trigonal ZrSi3S8 (space group P-3m1, #164); rVV10 (remark: doubtful: the gap is so narrow that the bands may be inverted); directionally averaged hole effective mass (harmonic mean): 0.375 m₀
tetragonal Cs2Cd2Br5Cl (space group I4/mmm, #139); LAK (remark: doubtful); directionally averaged hole effective mass (harmonic mean): 1.201 m₀
Li2SOH2 (space group Pmn21); AM05 (remark: doubtful: it relaxed to a cell whose proportions differ from the given one's by over 8%); directionally averaged hole effective mass (harmonic mean): 0.919 m₀; ΔE_mix vs. Ama2 LiOH and Ama2 LiSH: 21.67 meV/atom
trigonal Bi3SbSi6S18 (space group P3, #143); DFT-PBEsol (remark: doubtful); directionally averaged hole effective mass (harmonic mean): 0.906 m₀
monoclinic NaLa2TlSe3S (space group Pm, #6); DFT-HSE06; directionally averaged hole effective mass (harmonic mean): 0.367 m₀; ΔE_mix vs. P2/m NaLa2TlSe4 and P2/m NaLa2TlS4: -1.797 meV/atom
monoclinic Ba4Sn3TeS12 (space group Pm, #6); DFT-r2SCAN; directionally averaged hole effective mass (harmonic mean): 1.257 m₀; 50th-percentile optical transition energy: 5.245 eV
hexagonal Al3AsSb2 (space group P63mc, #186); DFT-r2SCAN; directionally averaged hole effective mass (harmonic mean): 0.258 m₀
monoclinic RhTeBr (space group C2/m, #12), two-dimensional structure, 1 layer; HISS+SOC (remark: doubtful); directionally averaged hole effective mass (harmonic mean): 2.236 m₀
tetragonal Al2SiTe (space group I-42d, #122); DFT-r2SCAN; directionally averaged hole effective mass (harmonic mean): 0.271 m₀; Voigt–Reuss–Hill shear modulus: 33.27 GPa; Young's modulus E in the Hill approximation: 83.94 GPa; C11: 88.73 GPa; C12: 43.18 GPa; C13: 42.73 GPa
Cs2LiSb (space group Cmcm); rev-vdW-DF2 (remark: doubtful); directionally averaged hole effective mass (harmonic mean): 1.560 m₀
Sc2In2Al3N7 (space group Cm); DFT-PBEsol (remark: doubtful); directionally averaged hole effective mass (harmonic mean): 1.065 m₀
trigonal GaPbIO6 (space group P312, #149); r2SCAN+rVV10; directionally averaged hole effective mass (harmonic mean): 0.640 m₀
Cs2SrMnBr6 (space group P-3m1); DFT-r2SCAN (remark: doubtful); directionally averaged hole effective mass (harmonic mean): 2.542 m₀
Ba2SrSi3O9 (space group R-3m); TASK; directionally averaged hole effective mass (harmonic mean): 1.962 m₀
Cs2KInBr4 (space group I4/mmm); DFT-r2SCAN; directionally averaged hole effective mass (harmonic mean): 0.641 m₀; Voigt–Reuss–Hill shear modulus: 5.87 GPa; Young's modulus E in the Hill approximation: 15.48 GPa; C11: 33.73 GPa; C12: 4.55 GPa; C13: 4.33 GPa
triclinic SbBO3 (space group P-1, #2), two-dimensional structure, 1 layer; rVV10; directionally averaged hole effective mass (harmonic mean): 0.888 m₀
tetragonal Cs2KRbCa4Bi4 (space group I4mm, #107); DFT (LDA) (remark: doubtful); directionally averaged hole effective mass (harmonic mean): 0.769 m₀
rhombohedral Ga4BP5 (space group R3m, #160); optB86b-vdW; directionally averaged hole effective mass (harmonic mean): 0.224 m₀
rhombohedral Na2ZrCl6 (space group R-3, #148), two-dimensional structure, 2 layers; MS-PBEl; directionally averaged hole effective mass (harmonic mean): 5.332 m₀
Ag2B2SSe3 (space group C2); DFT-r2SCAN (remark: doubtful); directionally averaged hole effective mass (harmonic mean): 0.367 m₀
orthorhombic Ca2ZnO3 (space group Immm, #71); LDA+U (remark: doubtful); directionally averaged hole effective mass (harmonic mean): 1.032 m₀
Mg3Zn4CdS2Se2Te4 (space group P1); DFT-r2SCAN; directionally averaged hole effective mass (harmonic mean): 0.457 m₀; ΔE_mix vs. P-4 Zn2Cd2SSeTe2 and P-4 Mg2Zn2SSeTe2: -0.222 meV/atom
trigonal LaH2I (space group P-3m1, #164); PBEsol+D3; directionally averaged hole effective mass (harmonic mean): 0.851 m₀
monoclinic ZrTi2Sn2S10 (space group C2/m, #12), two-dimensional structure, 2 layers; r2SCAN+D3(BJ); directionally averaged hole effective mass (harmonic mean): 0.384 m₀
monoclinic Br2ICl (space group C2/m, #12); mTASK; directionally averaged hole effective mass (harmonic mean): 1.411 m₀
Cu2HgSiS4 (space group I-42m); DFT-r2SCAN; directionally averaged hole effective mass (harmonic mean): 0.464 m₀; Voigt–Reuss–Hill shear modulus: 30.75 GPa; Young's modulus E in the Hill approximation: 81.89 GPa; C11: 109.6 GPa; C12: 70.47 GPa; C13: 67.07 GPa
orthorhombic HgZn4STe4 (space group Imm2, #44); SOGGA; directionally averaged hole effective mass (harmonic mean): 0.137 m₀
BaSnS3 (space group C2/m); mBJ; directionally averaged hole effective mass (harmonic mean): 1.443 m₀; 50th-percentile optical transition energy: 6.760 eV
BaBi2O4 (space group R-3m), sheet, 1 layer; r2SCAN+rVV10; directionally averaged hole effective mass (harmonic mean): 0.856 m₀
orthorhombic BeSiAs2 (space group Pmn21, #31); rSCAN (remark: doubtful); directionally averaged hole effective mass (harmonic mean): 0.409 m₀
monoclinic TaNb3O10 (space group Pm, #6); DFT-r2SCAN (remark: doubtful); directionally averaged hole effective mass (harmonic mean): 4.449 m₀
GaAlS3 (space group Cmc21), sheet, 2 layers; rVV10; directionally averaged hole effective mass (harmonic mean): 1.735 m₀